Simulation summary

[DFT-r2SCAN] CaLaPt4 (F-43m, cubic), Ni_Pt, 1 in 16: lattice constant a = 7.713 Å, mean distance from the doped site to its 6 nearest neighbours = 2.637 Å, change in volume per atom = -1.116 %
[MS-PBEl] VW, (001) slab, about 9 Å thick ({110} on the underlying cubic axes), with Cr for the outermost V: work function = 4.59 eV
[DFT-HSE06] Y2AuCu4Ga3 (P-4m2, tetragonal), Va_Cu^× (site 1 of 3), 30-atom cell, from the pure elements (remark: doubtful: it includes the strain energy of another functional's geometry): formation energy = 0.65 eV
[DFT-r2SCAN] RhCu5 (R32, rhombohedral), (10-10) surface plane, 7.6 Å film: surface energy = 1.93 J/m²
[DFT-PBEsol] NpOS (P4/nmm), (100) surface, 7.5 Å film: largest spin moment on one atom = 2.787 μB
[HISS] HfTa4Si3 (I4/mcm, tetragonal), (101) surface plane, 4.5 Å film: work function = 4.12 eV
[SevenNet-0 (machine-learned potential)] BaNbRhO6 (P312), (11-20) surface, 7.9 Å film: surface energy = 0.59 J/m²
[DFT-PBEsol] Ti6CoCu5 (Cmm2, orthorhombic): formation energy = -0.15 eV per atom
[DFT (LDA)] LiBa3SrB3N6 (R-3m) (remark: doubtful: it includes the strain energy of another functional's geometry): formation energy = -1.42 eV per atom
[PET-OMat-S (machine-learned potential)] Ca5P3H (P6_3/mcm, hexagonal), Va_H^×, 36-atom cell, from the pure elements: formation energy = 1.09 eV
[r2SCAN+D4] ordered In0.5Al0.5S (I4/mcm, tetragonal), (100) surface plane, 7.8 Å film: electron affinity = 4.95 eV
[PBEsol+DMFT] Ti2FeIr (Fm-3m), (110) surface, 4.3 Å film: calculated band gap = 0.00 eV
[DFT-PBEsol] K2SnSeTe (P2_1/m, monoclinic): formation energy = -0.82 eV per atom
[DFT-r2SCAN] CrNbCN (R3m, rhombohedral): lowest optical phonon at the zone centre (negative if imaginary) = 170.7 cm⁻¹
[HSEsol] Zr3GaO (Cmcm, orthorhombic), Ga_Zr^× (15-fold site), 30-atom cell: density of states within about 0.4 eV of the Fermi level = 0.437 states/eV per atom
[QSGW] TiSi3O8 (Immm, orthorhombic): calculated band gap = 5.11 eV
[DFT-r2SCAN] CaLaAgTe3 (Cmcm): formation energy = -1.42 eV per atom
[DFT-r2SCAN] B2NP (R3m, rhombohedral), Va_B^× (site 4 of 4), 32-atom cell: mean outward shift of the defect site's first shell of neighbours = 0.114 Å, largest shift of a host atom = 0.221 Å
[DFT-PBEsol] Ti2Pt2GaSb (I-42d, tetragonal): bulk modulus = 153 GPa
[optB88-vdW] Mg2ZnSb2 (P3m1, trigonal), Mg_Zn^×, 45-atom cell, from the pure elements (remark: doubtful: it includes the strain energy of another functional's geometry): formation energy = -0.76 eV
[DFT-r2SCAN] Cd2HgSSe2 (Cmc2_1, orthorhombic), (010) surface plane, 7.4 Å film: electron affinity = 4.44 eV
[PET-MAD-S 1.6 (machine-learned potential)] Nb3MoCN2 (Immm, orthorhombic): lowest optical phonon at the zone centre (negative if imaginary) = -56.66 cm⁻¹
[BLYP] Ti6BP2 (P-62m, hexagonal), (10-10) surface plane, 5.6 Å film: density of states within about 0.2 eV of the Fermi level = 1.403 states/eV per atom
[DFT-PBEsol] SnSi4C (Imm2, orthorhombic), (100) surface plane, 5.4 Å film: density of states within about 0.2 eV of the Fermi level = 0.377 states/eV per atom